* fourth transition state in the aqueous cleavage of the Si-O bond of Si(NH2)3-OSiH3 (a cluster model of silicon oxynitride) by HF, 3 further explicit waters, etchant at 1 mol/L, associative path; at this point: Si-O breaks: B3LYP-D4/C-PCM Si–O_LG distance (LG: leaving group) 2.907 Å, absolute value of the imaginary frequency 66 1/cm
* SiH3Cl adsorbed on amorphous Al2O3 with 7.2 OH per nm², coverage 0.90 per nm², intact: r2SCAN+rVV10 (remark: one small patch, and a learned potential made the glass; the surface is metastable, as it has a lower form; a bond of the surface opens) shortest Si_ads–O_surf bond distance 1.92 Å, minimum H-bond length, surface O-H···Cl (H···acceptor distance) 2.14 Å, largest adsorption-induced change in Si-Cl bond length 0.282 Å, largest adsorption-induced change in Si-H bond length -0.004 Å
* hydroxylated bixbyite In2O3(111), with 3.4 bridging OH per nm², reaction O-InMe2* + H2O → O-InMe(OH)* + CH4 (co-reactant's ligand exchange; following O-H* + InMe3 → O-InMe2* + CH4; the grafted In is bonded to one O and one OH of the surface), 1.78 nm² cell: rev-vdW-DF2//r2SCAN+rVV10 (remark: not checked against measurements) ΔE_ads before reaction (negative if bound) -0.94 eV, energy of the separated products relative to the separated reactants -0.93 eV, ΔE_rxn from the separated reactants to the adsorbed products, prior to desorption -1.08 eV, energy required to desorb the gaseous product 0.15 eV
* aqueous reaction of water with the ScN model cluster Sc(OH)2(H2O)-NHSc(OH)2(H2O) that breaks the Sc–N bond, +3 explicit H2O, pure H2O, hydrolysis: PBE0-D3(BJ)/SMD//B3LYP-D4 (remark: this method missed its lab check; the metal has fewer neighbors than in many solids, so may react far more easily than its film; the metal may hold too few waters; ωB97M-V's barriers on metals are below measured ones; forms with a further bridge, which can be much lower, were left out) ΔG‡ at 25 °C (maximum rise in G from the reactants or any prior minimum) 46.4 kJ mol⁻¹, decadic logarithm of the Eyring–Polanyi rate per bond in s⁻¹ at 25 °C in neat water 4.7
* monoclinic ZrO2 in P21/c, interstitial Ni, in the lowest form on its migration path: PBEsol (remark: not checked against measurements) V_rel (q = 0) 5.5 Å3
* zinc-blende GaP in F-43m, vacancy of Ga next to a vacancy of P, charge -3, spin 1/2, about Cs symmetry, nucleus: Ga with 4 P at 2.35 to 2.37 Å, 3.98 Å from the atom with the most spin: r2SCAN on HSE06 geometries (remark: the isotropic part lacks core polarization; in a test radical the isotropic part was over 25% off the all-electron value) A_iso(⁶⁹Ga) 128 MHz, dipolar hyperfine coupling T(⁶⁹Ga) (A∥ = A_iso + 2T) 5.71 MHz
* gaseous Bi(NMe2), name: (dimethylamido)bismuth: B2GP-PLYP-D3(BJ)//ωB97X-D3(BJ) (remark: not checked against measurements; a ground state's spin is unsure; spin-contaminated) first adiabatic ionization energy 6.94 eV
* amorphous indium-zinc oxide (1:1 In:Zn), O atom (bonded to 4 Zn; 3.01 Å from the defect) at an O vacancy holding one H (charge +1; as H on metal; the missing O was bonded to 1 In and 3 Zn; nearest metals Zn at 1.7 Å, In at 2.2 Å, Zn at 2.4 Å, Zn at 2.5 Å and In at 3.3 Å): HSE06 on r2SCAN geometries (remark: such values missed their lab check; a learned potential made the glass) ¹⁷O quadrupole coupling C_Q (eQV_zz/h) 2.81 MHz
* pair of neutral Pd and In atoms in vacuum, lowest-energy electronic solution found, classical scattering integral over the repulsive part of the pair potential, energy as ECM: scalar-relativistic PBE0 (remark: not checked against measurements) diffusion cross section at 100 eV 5.31 Å², diffusion cross section at 300 eV 3.42 Å², diffusion cross section at 1000 eV 1.91 Å², diffusion cross section at 3000 eV 1.05 Å²
* amorphous Ga2O3, O atom (neighbours Ga at 1.84 Å (which has 4 O), Ga at 1.89 Å (5 O), Ga at 2.13 Å (5 O); 2.47 Å from the defect) at an O vacancy holding one H (charge -1; as H on metal; the missing O was bonded to 3 Ga; nearest metals Ga at 1.3 Å, Ga at 1.6 Å, Ga at 2.6 Å, Ga at 3.5 Å and Ga at 3.5 Å): r²SCAN (remark: such values missed their lab check; a learned potential made the glass; metals trap two of the electrons, and in HSE06 such forms are almost never as stable as charge +1) ¹⁷O quadrupole coupling C_Q (eQV_zz/h) -2.99 MHz, quadrupolar asymmetry 0.87
* bond scission in a free Ti(OH)4 molecule to form Ti(OH)3 and OH: CCSD(T)//ωB97X-D3(BJ) (remark: not checked against measurements) bond dissociation energy at 0 K 4.58 eV
* O-vacancy defect near the interface of an amorphous Al2O3 film on amorphous In3GaZn2O8, in the amorphous In3GaZn2O8, 0.6 Å away from interface 2: r²SCAN (remark: one site in one model; shallow levels aren't counted; a lower structure may be missing) stable charge state across the a-In3GaZn2O8 band gap 2 e
* 180°-twisted HfSe2 bilayer with AbC AcB stacking, strain: +4% biaxial, stacking order: bottom → top, anions: uppercase: HSE06 on r2SCAN+rVV10 geometries (remark: not checked against measurements) ⟨φ⟩_top − ⟨φ⟩_bottom (layer averages of the electrostatic potential at the atoms) 18.2 mV
* bare W(110), reaction HfI4 → HfI3* + I* at a full inhibitor layer of bis(dimethylamino)dimethylsilane (bound by SiMe2(NMe2)2 → SiC4H12N* + C2H6N*; 1.3 per nm²), 1.48 nm² cell, gas at 10 Pa: transition-state theory on r2SCAN+rVV10 (remark: not checked against measurements; from a constrained structure, not a true saddle; the inhibitors move aside, over an unknown barrier; the rate leaves out the wait in a deeper state, so may be far too fast; the top may be a constrained point on the way into the layer; with estimated vibrations) log10 of the frequency factor for reaction of the adsorbed molecule in s⁻¹ at 250 °C 13.3, log10 k_fwd (k_fwd in s⁻¹, adsorbed reactant) at 250 °C 3.5
* initially unpassivated copper (110) surface with chlorine adsorbed to an areal density of 2.8 atoms/nm², reaction HCl(g) → Cl(surface) + 1/2 H2(g), surface area of 0.72 nm² per cell: r2SCAN+rVV10 (remark: this method missed its lab check) mean reaction energy between zero coverage and this coverage -1.60 eV
* substitutional Br atom in the top layer of Nb(110), off-site relaxation of Br: BEEF-vdW on rescaled rev-vdW-DF2 geometries (remark: the same calculation in rev-vdW-DF2 missed its lab check on pure metals; metastable, as the impurity lies lower away from the site) E_f(Br_Nb) vs. HBr(g) − 0.5 H2(g) and solid Nb -1.41 eV, energy change on moving the impurity to this site from an equivalent site 4.6 Å below the surface -3.27 eV